Computed values

Within r2SCAN meta-GGA, an O atom (neighbours Ga at 1.83 Å (which has 4 O), Zn at 2.05 Å (4 O), In at 2.31 Å (4 O), In at 2.60 Å (6 O); 3.31 Å from the defect) at an O vacancy holding one H (charge 0; as H on metal; the missing O was bonded to 2 In and 1 Ga; nearest metals In at 1.7 Å, In at 2.1 Å, Ga at 2.9 Å, Zn at 3.0 Å and Ga at 3.1 Å) in amorphous InGaZnO4 of low density (5.53 g/cm³) (remark: a learned potential made the glass; it may ionize in a larger cell; this form is never the stable one in HSE06) is found to have an integrated s spin density within the atom's PAW sphere of 0.006 electrons and a p-electron spin moment of the atom within its PAW sphere of 0.040 electrons.